Simulation summary

Within r2SCAN+rVV10, against HSE06's band edges, Ta on Mo's site in Mo2SiS6 [Cmm2] is found to have a tantalum acceptor depth relative to the valence band edge of 0.29 eV and a depth of the deepest CTL from the closest band edge of 0.29 eV.

Within DFT-r2SCAN, tetragonal niobium pentoxide (Nb$_2$O$_5$) [I4mm] is found to have a ρ of 4.43 g/cm3, a signed distance to the hull of all other phases (positive above) of 16 meV per atom and a cohesion energy of 6.74 eV/atom. Measurements on Nb2O5 (phase not stated) find a density of 4.47 g/cm³ (theoretical (fully dense)) and a cohesive energy of 6.85 eV per atom (atomization enthalpy at 298 K, from measured heats, thermochemical cycle).